Calculated properties

* Cl substituting for Ni at the Σ5 (310)[001] symmetric tilt grain boundary in fluorite NiSi2, substituting for Ni 0.6 Å from the boundary plane, one solute atom per 0.92 nm²: r2SCAN meta-GGA (remark: not checked against measurements; the solute relaxes over 1 Å off that site) energy of the segregated solute minus that of the solute on a substitutional site in bulk NiSi2 -2.64 eV